Formula, Theory, Remark, Rate per path of exchange with a surface atom (25 °C) [s⁻¹], Rate per path of exchange with a surface atom (100 °C) [s⁻¹], Rate per path of exchange with a surface atom (250 °C) [s⁻¹], Rate per path of exchange with a surface atom (400 °C) [s⁻¹]
isolated Mo adatom on Al(111) with 25% Mg in the top layer, transition-state theory on PBEsol with r2SCAN+rVV10's prefactor, "not checked against measurements; the adatom is metastable, as it's lower once it enters or rearranges the surface; functionals disagree on its spin; the added element's arrangement is assumed; the prefactor is assumed, and may be tenfold off", 160000, 4.5e+06, 2.1e+08, 1.8e+09
individual Fe atom on the (100) surface of Ir, transition-state theory on PBEsol with r2SCAN+rVV10's prefactor, "the same calculation in r2SCAN+rVV10 missed its lab check on barriers; the prefactor is assumed, and may be tenfold off", 2e-13, 2.4e-08, 0.016, 26
single Ti adatom on 3% biaxially tensile-strained Cu(110), transition-state theory on r2SCAN+rVV10, "not checked against measurements; the adatom is metastable, as it's lower once it enters or rearranges the surface; a lower route may have been missed; the prefactor is assumed, and may be tenfold off", 1.5e+07, 1.7e+08, 2.6e+09, 1.2e+10
isolated Co adatom on Ta(110) with 25% Zn in the top layer, transition-state theory on PBEsol with r2SCAN+rVV10's prefactor, "not checked against measurements; functionals disagree on its spin; the added element's arrangement is assumed; the prefactor is assumed, and may be tenfold off", 2.9, 860, 560000, 2e+07